Computed values

Crystal & System & Functional & Remark & Result \\
\hline
O interstitial in amorphous Ga2O3 & site where the 0 charge state forms a peroxide anion, each O coordinated to two Ga, at 1.88 and 2.15 Å for one O and 1.98 and 2.08 Å for the other & DFT-r2SCAN & a learned potential made the glass; not checked against measurements, and a related check on crystals missed; a single hole may be bound too weakly; one site in one model & effective correlation energy U -0.05 eV \\
Be,O-codoped wurtzite Al0.67Sc0.33N with 2.08% of the cation sites occupied by Be and 2.08% of the anion sites by O & zero pressure, single Al31Sc16BeN47O SQS realization, uniform (no nucleation or domain walls) switching through the layered hexagonal structure & DFT-PBEsol & not checked against measurements & polarization switching barrier 57.6 meV per formula unit; energy of the switched state referenced to the as-built state, dopants staying on the same sites 1.5 meV per formula unit; ½ΔP on switching, c-axis component 107.9 μC/cm² \\
silanol-terminated SiO2 (α-cristobalite, (101) face) with 4.9 single ≡Si–OH sites per nm² & N atom (in C9H23HfN2O; bonded to 2 C and Hf; one of 2 alike) of the adsorbed product of the step O-Hf(NEtMe)3* + iPrOH → O-Hf(NEtMe)2(OiPr)* + HNEtMe (earlier: Hf(NEtMe)4 binds at O-H and loses NEtMe as HNEtMe), 0.61 nm⁻² coverage & PBEsol ΔSCF on r2SCAN+rVV10 geometries & not checked against measurements; the product may have lower forms & EB(N 1s) − EB(N 1s of N bonded to 2 C and one Hf in gaseous TEMAH) -0.13 eV \\
amorphous oxide with a metal composition of In:Ga:Zn = 4:1:1 & In atom (bonded to 6 O; to 5 O without the defect; 2.72 Å from the defect) at interstitial H (charge +1; as a hydroxyl; nearest metals In at 2.7 Å, In at 2.7 Å, In at 2.8 Å, In at 3.0 Å and In at 3.1 Å) & LAK on r2SCAN geometries & such values missed their lab check, which had only other elements; a learned potential made the glass; the structure isn't a minimum in HSE06; includes a lasting rearrangement of the glass; the sign means little, as η is near 1 & C_Q (e²qQ/h) of ¹¹⁵In -100 MHz \\